Task: estimate the GW (G₀W₀@HSE06) result for Al2In2N3P in C2.
Answer: calculated band gap 1.61 eV

Task: estimate the HSE06 hybrid DFT result for MgCdHg2Se4 in I-42m (+0.8% uniaxial strain along [100]).
Answer: calculated band gap 1.07 eV

Task: estimate the GW (G₀W₀@r²SCAN) result for CdScCsCl6 in P312.
Answer: calculated band gap 7.00 eV

Task: estimate the HSE06 hybrid DFT result for Sn2CdO2Cl2 in C2/m.
Answer: calculated band gap 2.91 eV